Calculated properties

diamond cubic elemental silicon [Fd3̄m], Au–N defect pair (Au_Si–N_Si), charge +1, Cs symmetry, local vibrational mode: the 2nd highest of 2 by r2SCAN => isotopic shift in harmonic frequency on replacing the defect's ¹⁴N with ¹⁵N -16.8 cm^-1, Δω_harm (²⁸Si→³⁰Si, one Si at 1.86 Å from defect N) -2.3 cm^-1
single H atom trapped in an O vacancy in low-density amorphous InGaZnO₄ (5.53 g cm⁻³), averaged over sites, EF = CBM, ½O₂ and ½H₂ references by HISS (remark: a learned potential made the glass; not checked against measurements) => energy required to form the defect in charge state +1 3.63 eV
alpha-quartz silicon(IV) oxide, Cu incorporated on the Si sublattice (Cu_Si), charge 0, spin 3/2, about C2 symmetry, nucleus: Si with 4 O at 1.61 Å, 5.84 Å from the atom with the most spin, mean of 2 alike by HSE06 => integrated spin magnetization in the atom's Voronoi volume 0.001 electrons
Ru(0001), with a quarter layer of O in hcp hollows (2×2), Si atom (in C2H6NSi; bonded to N, and to 3 Ru of the surface) of reacted SiH3(NMe2) (split into C2H7NSi (on Ru) and 2 × H (on Ru)), coverage 0.99 per nm² by RPBE ΔSCF on r²SCAN+rVV10 geometries (remark: its lab check passed, but had no case like this; other products may be lower) => silicon 2p3/2 electron binding energy below the Fermi level after calibration against a single experimental peak 99.82 eV